interstitial H near the interface of SiO2 on Si0.5Ge0.5(001) strained to Si, 2.1 Å into the Si0.5Ge0.5 from interface 1, bonded to 2 Si at charge +1, bonded to 1 Si at charge -1 by hybrid DFT (HSE06) (remark: one site in one model; a metastable level; includes a wider rearrangement of the stack; this method missed its lab check; includes rebonding) -> vertical level above valence band of Si0.5Ge0.5 (charge +1 to 0) 0.76 eV, relaxation energy after the vertical transition (charge +1 to 0) 0.26 eV, mass-weighted displacement ΔQ between the charge states (+1/0) 6.9 amu^½ Å
Ge vacancy near the interface of pseudomorphic Si0.5Ge0.5 on Si(001), 0.7 Å into the Si0.5Ge0.5 from interface 1, at a site bonded to 1 Ge + 3 Si by hybrid DFT (HSE06) (remark: one site in one model; a nearby site is lower; a lower state of another sort isn't counted; includes a wider rearrangement of the stack; this method missed its lab check; includes rebonding) -> vertical level above valence band of Si0.5Ge0.5 (charge -1 to -2) 0.78 eV, relaxation energy after the vertical transition (charge -1 to -2) 0.30 eV, vertical level above valence band of Si0.5Ge0.5 (charge -2 to -1) 0.24 eV, relaxation energy after the vertical transition (charge -2 to -1) 0.24 eV, mass-weighted displacement ΔQ between the charge states (-1/-2) 24.8 amu^½ Å